Computed values

HSE06 run on wurtzite AlN, Al-site Ge paired with Al-site Mg, charge -1, spin 1/2, about C1 symmetry, nucleus: N with 3 Al at 1.86 to 1.88 Å and 1 Ge at 1.99 Å, 1.99 Å from the atom with the most spin (remark: this charge is never the stable one) finished: principal component of A(¹⁴N) with the smallest absolute value = 67.8 MHz, intermediate-magnitude principal value of the ¹⁴N hyperfine tensor = 68.0 MHz, A(¹⁴N) principal value (largest in magnitude) = 87.6 MHz, core-polarization contribution to the ¹⁴N isotropic hyperfine coupling constant = -5.38 MHz